Calculated properties

Compound; Space group; System; Functional; Result
Eu3P3N7; No. 13; recoil-free γ-ray resonance absorption by europium-151; DFT-r2SCAN; average Mössbauer isomer shift (IS) referenced to EuF3 -12.4 mm/s
LiAlP2S6; No. 15; -; r²SCAN+rVV10; "Al 3p PDOS per atom integrated over occupied states 1.7; P 3p PDOS per atom integrated over occupied states 2.9; S 3p PDOS per atom integrated over occupied states 4.6; VBM-referenced center of mass of the occupied S 3p partial DOS -2.29 eV"
Ni2In-type strontium fluoride; -; -; DFT-r2SCAN; "EFG V_zz (Sr) 12.0 ×10²¹ V/m²; η of the EFG at Sr 0.00; absolute value of eQV_zz/h at the strontium nucleus 88.3 MHz; Sr NQR frequency ν_NQR (highest line) 14.7 MHz"
Na2CdMnBr6; No. 146; -; DFT-HSE06; calculated smallest direct band-gap energy E_g,dir 3.49 eV